Calculated properties

1. CaPtP (P6_3/mmc): DFT (r2SCAN) resistivity at 300 K 27.3 μΩ cm
2. BaAgSn (P-6m2): DFT (PBEsol) density of states within about 0.2 eV of the Fermi level 0.393 states/eV per atom, mean Fermi velocity 5.334 10⁵ m/s, shear modulus (Hill average) 19.59 GPa, Young's modulus (Hill average) 49.96 GPa, elastic constant C11 91.36 GPa, elastic constant C12 33.63 GPa
3. MoNiSi (Imma): DFT (r2SCAN) volume 12.2 Å³/atom
4. NaIn2Br3 (Immm): BLYP volume 37.2 Å³/atom
5. AlSiO3 (P-31m): DFT (r2SCAN) volume 10.7 Å³/atom
6. Sn2S3Te (Pm), using the W2S3Te cell parameters: r2SCAN+D3(BJ) density of states within about 0.2 eV of the Fermi level 0.335 states/eV per atom
7. HfGe (P21/m): hybrid DFT (HSE06) density of states within about 0.4 eV of the Fermi level 0.282 states/eV per atom, highest zone-centre vibration of the computed cell 251.2 cm⁻¹
8. Hf2N2O (I4/mmm): WC volume 17.1 Å³/atom
9. CdPt5P (P4/mmm): DFT (r2SCAN) volume 15.7 Å³/atom
10. BeHF (I2_12_12_1), -2% (100) biaxial strain: DFT (r2SCAN) (remark: without LO-TO splitting) highest zone-center phonon 2059 cm-1
11. HgTlInSnBr4 (Cm): PET-MAD-S 1.6 (machine-learned potential) bulk modulus 16 GPa
12. Pb2MgSnSe4 (P2/m), +1.5% uniaxial strain along [010]: DFT (r2SCAN) energy relative to the unstrained cell 1.174 meV/atom, uniaxial stress, positive in tension 0.939 GPa
13. Ge2As2Te5 (P-3m1), under uniaxial strain of -2.25% in the [11-20] direction: DFT (LDA) energy relative to the unstrained cell 3.564 meV/atom, uniaxial stress, positive in tension -1.925 GPa
14. LaCoSn5 (P4/mmm): DFT (PBEsol) density 8.084 g/cm³, mean distance to the nearest neighbour 2.869 Å, lattice constant a 4.594 Å, lattice constant c 7.702 Å, mean distance from the Sn site to its first shell of neighbours 3.039 Å
15. rock-salt GeSe (Fm-3m): PBEsol0 (remark: doubtful: the k-points may have missed a band edge, or a crossing of bands) theoretical band gap 0.78 eV [experiment: GeSe (orthorhombic distorted rocksalt, Pnma): band gap = 1.1 eV]
16. Tl2PBi (I-42d): DFT (PBEsol) density of states within about 0.2 eV of the Fermi level 0.141 states/eV per atom
17. CuCd2GaS4 (I-4): hybrid DFT (HSE06) electron effective mass 0.17 m_e
18. Cu2Al (Cmcm): DFT (PBEsol) electron-phonon coupling constant λ 0.258, electrons' mean free path at 300 K 18.57 nm
19. Sc2O2S (P-3m1), -1.5% uniaxial strain along [0001]: DFT (PBEsol) lowest optical phonon at the zone centre (negative if imaginary) 197.2 cm⁻¹, mean lattice thermal conductivity at 300 K 16.63 W/(m K), lattice thermal conductivity across the c axis at 300 K 18.20 W/(m K), lattice thermal conductivity along the c axis at 300 K 13.51 W/(m K), mean lattice thermal conductivity at 300 K with a single isotope of each element 16.78 W/(m K)
20. ScAs3S6 (R3m): PET-OMAD-S+D3(BJ) (machine-learned potential) formation energy -0.68 eV/atom
21. CaIrGaZn (R3m): DFT (LDA) (remark: doubtful: it includes the strain energy of another functional's geometry) formation energy -0.37 eV/atom
22. YWN3 (Cmcm): optB88-vdW formation energy -1.35 eV/atom
23. In2Al4N3As3 (P3m1): hybrid DFT (HSE06) density of states within about 0.4 eV of the Fermi level 0.049 states/eV per atom, shear modulus (Hill average) 37.44 GPa, Young's modulus (Hill average) 99.69 GPa, elastic constant C11 138.2 GPa, elastic constant C12 75.67 GPa, elastic constant C13 64.36 GPa
24. Y4Ti4Sn3Ge (I4mm): DFT (LDA) magnetic moment 0.00 μB/atom